Compound	Space group	Case	Functional	Remark	Result
V_O near the SiO2/GaN interface on the polar faces of GaN	-	3.6 Å deep in a-SiO2 on Ga-face GaN (0001), interface 1, 2 Si neighbours	HSE06	one site in one model; a metastable level; a nearby site is lower; a lower state of another sort isn't counted; this method missed its lab check; includes rebonding	vertical trap level above EV of GaN, charge state 0 → +1 -0.18 eV; E(q = +1, geometry of q = 0) − E(q = +1, relaxed geometry) 2.34 eV; mass-weighted distortion ΔQ (+1/0) 17.1 amu^½ Å
GaAs (gallium arsenide)	-	Co substituting for Ga (Co_Ga), q = -1, 2S = 3, no scattering by free electrons or holes	r2SCAN + T-matrix and Boltzmann transport	this method missed its lab check on dopants that give free carriers; the defect's scattering is probably a little low; leaves out scattering by the defect's spin or reorientation; the change in the bonds probably reaches beyond the atoms calculated	defect concentration for a 10% reduction in lattice thermal conductivity at 300 K 9e+19 per cm³
gaseous AlH2(OH)	-	name: dihydrido(hydroxo)aluminium	ωB97X-D3(BJ)	-	Hirshfeld charge q(Al) 0.56 e; Hirshfeld charge of each terminal hydrogen attached directly to the central aluminum -0.15 e; sum of Hirshfeld atomic charges over the OH ligand -0.24 e
CC(O)O* dissociation into CO2* and C* on Cu(111)	-	-	RPBE//rev-vdW-DF2	not checked against measurements	ΔE_rxn (species adsorbed separately) 0.10 eV
a-Al2O3 with OH coverage of 7.2 nm⁻²	-	surface Al atom (bonded to 4 O, and to O of the adsorbate; 1.5 Å below the adsorbate-free surface's top heavy atom) beside reacted HCHO (turned into CH3O2 (with OH from the slab, on Al)), 0.90 nm⁻² coverage	PBEsol ΔSCF on r2SCAN+rVV10 geometries	one small patch, and a learned potential made the glass; the surface is metastable, as it has a lower form; other products may be lower	Al 2p3/2 CLS relative to the substrate component 0.45 eV
Si-terminated MoSi2(10-11) slab (hexagonal bulk structure) with SiBr4 adsorbed	-	-	rev-vdW-DF2	this method missed its lab check	adsorbate binding energy (negative = attractive) -0.53 eV; formation energy relative to HBr(g), SiH4(g) and H2(g) -3.53 eV
the reaction RuH(PF3)4* → Ru(PF3)4* + H* on Ru(0001)	-	-	rev-vdW-DF2	the barrier may be too low, as DFT didn't follow the whole path	Ru-H separation at the saddle point for the dissociating bond 2.74 Å; modulus of the imaginary harmonic frequency of the transition structure on a rigid slab 581 cm^-1; Bader charge on the adsorbate in the transition state (net) -0.95 e; change in forward activation energy on including zero-point energy 0.03 eV
CuAl	No. 12	0.2 at.% Al-rich, unit cell with β = 125°	PBEsol + transition-state theory with r2SCAN vibrations	the same calculation in r2SCAN missed its lab check on diffusion in compounds; leaves out a mechanism that could be faster; a lower path may exist	diffusion activation energy Q in the c direction at 300 °C for net transport of entire formula units (not tracer diffusion) 1.75 eV; log10[Df.u. (cm² s⁻¹)] for net mass transport, not tracer diffusion, at 100 °C, ∥ c -24.2; log10[Df.u. (cm² s⁻¹)] for net mass transport, not tracer diffusion, at 300 °C, ∥ c -16.6; log10[Df.u. (cm² s⁻¹)] for net mass transport, not tracer diffusion, at 400 °C, ∥ c -14.3
gaseous Si(O)H⁺	-	singlet, rearranged, cation of: hydridooxosilicon	ωB97X-D3(BJ)	-	ω_1 (harmonic, 4 modes in ascending order) 392 cm^-1; ω_2 (harmonic, 4 modes in ascending order) 394 cm^-1; ω_3 (harmonic, 4 modes in ascending order) 1145 cm^-1; ω_4 (harmonic, 4 modes in ascending order) 3851 cm^-1
β-Si3N4(0001) surface with OH and NH densities of 6.0 and 6.0 nm⁻², respectively	-	reaction O-H* + MoO2Br2 → O-MoO2Br* + HBr, in-plane cell area 1.50 nm², pressure of the gas 10 Pa	transition-state theory on ωB97M-V//r2SCAN+rVV10	r2SCAN+rVV10 missed its lab check on sticking probabilities; the slab has a lower form	base-10 logarithm of the per-site net rate in s⁻¹ at 150 °C, assuming no competing reactions -2.2; base-10 logarithm of the per-site net rate in s⁻¹ at 250 °C, assuming no competing reactions -1.9; base-10 logarithm of the per-site net rate in s⁻¹ at 350 °C, assuming no competing reactions -1.6; base-10 logarithm of the per-site net rate in s⁻¹ at 450 °C, assuming no competing reactions -1.4
third transition state in the aqueous cleavage of the Si-O bond of Si(OH)2-O in the ring Si(OH)2O(SiH2O)2 (a cluster model of strained SiO2) by HF with H3O⁺	-	3 further explicit waters, etchant at 1 mol/L, its parts already together, associative path; at this point: Si-O breaks	B3LYP-D4/C-PCM	-	distance between the central Si and the leaving O 2.177 Å; magnitude of the unstable-mode frequency 92 cm^-1
free-standing SnO2(101) thin film (rutile, P42/mnm, 6 cation layers)	-	1 × (O → NH) per face per cell, cell area 27 Å²	one-shot HSE06 on r2SCAN+rVV10 orbitals and geometries	this method missed its lab check; sensitive to the arrangement of H; the k-mesh can miss a band edge	ionization energy from the bulk VBM averaged over both surfaces 7.68 eV
bcc W(110) with 15.8 O atoms per nm², deposited at random and annealed	-	mean of 2 samples, 114 Å² surface cell	r²SCAN	not checked against measurements	k∥-conserving fraction of electron reflection 0.49; interband reflection fraction for electrons 0.31
BaAuSn3	No. 107	structure optimized with r2SCAN	HSE06 + Boltzmann transport with a constant relaxation time	the same calculation in r2SCAN missed its lab check on Hall coefficients for a constant mean free path; so anisotropic that a polycrystal's value can lie far from the mean	low-field ordinary Hall constant at 295 K for a field applied along the a direction (positive if hole-like) 9.68 ×10⁻¹⁰ m³/C; low-field ordinary Hall coefficient RH at 295 K for B ∥ c 7.91 ×10⁻¹⁰ m³/C; direction-averaged ordinary low-field Hall coefficient RH at 295 K (negative for electrons) 9.09 ×10⁻¹⁰ m³/C
gas-phase EI fragmentation pathway RuF(CO)4 + e⁻ → Ru(CO)4 + F⁺ + 2e⁻	-	-	ωB97M-V//ωB97X-D3(BJ)	not checked against measurements	thermodynamic threshold (T = 0 K) 21.02 eV
4H-silicon carbide	No. 186	Ge substituting for Si (Ge_Si), 4H polytype, Si(h) site, q = 0	r²SCAN	-	Ge displacement from the ideal lattice site 0.00 Å
wurtzite GaN co-doped with Li (4.17% of cation sites) and Nb (4.17% of cation sites)	-	fully relaxed Ga44Li2Nb2N48 supercell, one special quasi-random structure	r²SCAN	not checked against measurements	lattice parameter a 3.200 Å; lattice constant c 5.189 Å
a 6-atom Fe cluster on monolayer WSe2	-	lowest form found, unreacted with the surface	rev-vdW-DF2	the same calculation in r2SCAN+rVV10 missed its lab check; a much lower form may have been missed	Eb/n relative to isolated adatoms (positive = attractive) 1.41 eV; ΔE for detaching one adatom to infinite separation on the surface 2.20 eV; E/atom above the bulk metal 2.08 eV; energy released per atom on forming the adsorbed cluster from free gas-phase atoms (positive if exothermic) 2.95 eV; energy cost of dividing into two surface-bound clusters with 3 and 3 atoms 3.23 eV
amorphous organosilicate dielectric (SiCOH) containing one -CH3 group per silicon atom (simulated as Si22C22O33H66)	-	one H2O molecule, at the bottleneck in one periodic cell, closest contact 2.10 Å between H of the gas and O of the glass, opening centred 1.41 Å from the nearest atom of the undisturbed structure	transition-state theory on r2SCAN+rVV10	not checked against measurements; the glass is a bond-switching model; may hold only below about 10^4 Pa; uncertain by an order of magnitude or more; a real film may be far more permeable	base-10 logarithm of the gas permeability of that cell in mol/(m·s·Pa) at 25 °C in the dilute limit -16.6
amorphous In-Ga-Zn oxide (In:Ga:Zn = 2:1:1)	-	O atom (bonded to 1 In, 1 Ga and 1 Zn at 1.83 to 2.08 Å) (the higher in coupling of 2 such), defect-free, quenched sample 5	r2SCAN with semicore states	such values missed their lab check; a learned potential made the glass	¹⁷O quadrupole coupling C_Q (eQV_zz/h) 5.33 MHz
bare monoclinic-phase HfO2 (-111) substrate	-	C atom (in C2H6N; bonded to 3 H and N; C-N 1.47 Å) of the adsorbed product of the step SiMe3(NMe2) → SiMe3* + NMe2*, 0.76 nm⁻² coverage	r2SCAN ΔSCF on r2SCAN+rVV10 geometries	not checked against measurements; the product may have lower forms	C 1s binding energy shift vs. C bound to 3 H and N in gas-phase DMATMS -1.14 eV; initial-state C 1s CLS (ref.: C bonded to 3 H and N in gas-phase DMATMS) 0.24 eV; electronic relaxation component of the C 1s core-electron binding energy (CEBE) shift from C coordinated by 3 H and one N in gas-phase N,N-dimethyltrimethylsilylamine -1.38 eV
gas-phase reaction Ga(NEt2) → Ga + NEt2	-	-	ωB97M-V//PBE0-D3(BJ)	not checked against measurements	bond dissociation energy at 298 K (as an enthalpy) 296.3 kJ/mol; ΔrG (298 K, 1 bar) 256 kJ/mol; ΔrG (500 K, 1 bar) 228 kJ/mol; ΔrG (700 K, 1 bar) 200 kJ/mol
zinc blende GaN with Mg on 4.17% of the cation sites and Nb on 2.08% of the cation sites	-	stress-free, one quasi-random Ga45Mg2NbN48 cell	r2SCAN+rVV10	the same calculation in HSE06 missed its lab check	computed band-gap energy (counting any defect levels) 1.9 eV
Si(NH2)2(OH)-N(SiH3)2 + H3PO4 reaction in water (Si–N bond breaking, silicon nitride cluster model)	-	with 3 extra explicit water molecules and 1 M etchant, via an associative route	PBE0-D3(BJ)/SMD//B3LYP-D4	this method missed its lab check; the change with temperature is unreliable; probably overstates the barrier, as another protonated group would leave first; ωB97M-V's Si-N barriers are far below those from measured etch rates	log10 of the per-bond transition state theory rate in s⁻¹ at 80 °C in 1 M etchant 5.6; log10 of the per-bond transition state theory rate in s⁻¹ at 160 °C in 1 M etchant 6.9
the aqueous cleavage of the Si-N bond of SiF3-NHSi(OH)3 (a cluster model of silicon nitride) by HF	-	3 further explicit waters, etchant at 1 mol/L, associative path	ωB97M-V/C-PCM//B3LYP-D4	this method missed its lab check	ΔGRC relative to isolated reactants (T = 25 °C) 23.7 kJ/mol; Gibbs free energy of the first transition state (Si-F bond formation and H transfer) relative to the separated reactants at 25 °C 34.5 kJ/mol; Gibbs free energy of the first intermediate (adduct) relative to the separated reactants at 25 °C 5.9 kJ/mol; ΔG(separated reactants → TS2) at 25 °C (H transfer) 13.9 kJ/mol; G(INT2, adduct) − G(separated reactants) at 25 °C -22.0 kJ/mol; ΔG(isolated reactants → TS3) at 25 °C with the Si-O bond forming in TS3 -15.0 kJ/mol
In-Ga-Zn oxide (amorphous, 1:3:2 metal atomic ratio)	-	Ga atom (bonded to 4 O; 2.38 Å from the defect) at interstitial H (charge -1; as a hydroxyl; nearest metals Ga at 2.4 Å, Ga at 2.4 Å, In at 2.6 Å, In at 2.6 Å and Ga at 3.0 Å)	HSE06 on r2SCAN geometries	such values missed their lab check; a learned potential made the glass; it may ionize in a larger cell; metals trap two of the electrons, and in HSE06 such forms are almost never as stable as charge +1	C_Q(⁷¹Ga) -16.3 MHz
Al3Sc (scandium trialuminide)	No. 221	Mn substituting for Al (Mn_Al)	r²SCAN	-	relaxation volume V_rel calculated with a supercell of 216 lattice sites 0.6 Å³; separation between the defect atom and its nearest Al neighbour 2.83 Å; Q_Bader(Mn), defect atom -0.37 e; local magnetic moment of the Mn defect atom, positive when parallel to the cell's total moment 3.64 Bohr magnetons
a-SiO2 with OH coverage of 4.1 nm⁻²	-	Al atom (bonded to C and 2 Cl, and to O of the surface) of intact adsorbed AlMeCl2, 0.69 nm⁻² coverage	HSE06 ΔSCF on r2SCAN+rVV10 geometries	not checked against measurements; one small patch, and a learned potential made the glass; the surface is metastable, as it has a lower form	core-level Al 2p3/2 binding-energy shift (relative to Al bonded to C and 2 Cl in gaseous AlMeCl2) -1.38 eV
aqueous [Cu(CN)3]²⁻	-	trigonal planar, singlet, ligand bound by 3 C; ligand, in any protonation state: cyanide	B3LYP-D4/C-PCM with no outer waters	-	bond distance R(Cu–C) to the ligand 1.971 Å
coherent periodic TiO2/SnO2 multilayer in the anatase structure with (100)-oriented layers	-	1 and 1 cation planes in turn, stress-free, space group Pmma, the ideal anatase cell's axes	LDA	the same calculation in PBEsol on the r2SCAN+rVV10 structure missed its lab check	ε∞,aa 5.58; relative permittivity at optical frequencies for E ∥ b 5.11; c-axis electronic dielectric constant 5.03
the aqueous cleavage of the Ga-N bond of Ga(OH)2(H2O)-NHGa(OH)2(H2O) (a cluster model of GaN) by oxalic acid	-	3 further explicit waters, etchant at 1 mol/L, a path on which the metal first binds the new group	LC-ωPBE-D3(BJ)/SMD//B3LYP-D4	this method missed its lab check; rough, as its top isn't a saddle; the metal has fewer neighbors than in many solids, so may react far more easily than its film; the metal may hold too few waters; ωB97M-V's barriers on metals are below measured ones; forms with a further bridge, which can be much lower, were left out	Δ‡G at 25 °C (greatest increase from the reactants or any preceding local minimum) 67.3 kJ/mol; log10 of the per-bond transition state theory rate in s⁻¹ at 25 °C in 1 M etchant 1.0
monoclinic-phase (001) HfO2 on top of a-SiO2	-	O atom (bonded to 1 Si at 1.57 Å and 1 Hf at 1.95 Å with an angle of 165°; 2.6 Å from the defect's centre; 0.7 Å into the amorphous SiO2 from the interface) at an O vacancy (charge -2; 1.8 Å into the monoclinic HfO2 from the interface) in a stack	HSE06 ΔSCF	atoms' shifts narrowly missed their lab check; one small model of the interface	EB(O 1s, with defect) − EB(O 1s, same atom without defect) -0.62 eV